We ran r²SCAN on La2Ni3CuSi4 in P-4m2, tetragonal and found that its mean atoms-in-molecules (AIM) basin volume for La is 19.8 Å3, its mean atoms-in-molecules (AIM) basin volume for Ni is 14.8 Å3, its mean atoms-in-molecules (AIM) basin volume for Cu is 14.1 Å3 and its mean atoms-in-molecules (AIM) basin volume for Si is 16.2 Å3.
When Zn2InGa6 in C2/m, monoclinic is calculated with r²SCAN, the mean atoms-in-molecules (AIM) basin volume for Zn is 16.7 Å3, the mean atoms-in-molecules (AIM) basin volume for In is 23.1 Å3 and the mean atoms-in-molecules (AIM) basin volume for Ga is 18.9 Å3.
When La5SnSi2 in I4/mcm, tetragonal is calculated with r²SCAN, the mean atoms-in-molecules (AIM) basin volume for La is 27.9 Å3, the mean atoms-in-molecules (AIM) basin volume for Sn is 43.2 Å3 and the mean atoms-in-molecules (AIM) basin volume for Si is 30.4 Å3.
We ran r²SCAN on Sc6Ni2Ge in Immm and found that its mean atoms-in-molecules (AIM) basin volume for Sc is 15.0 Å3, its mean atoms-in-molecules (AIM) basin volume for Ni is 25.3 Å3 and its mean atoms-in-molecules (AIM) basin volume for Ge is 35.3 Å3.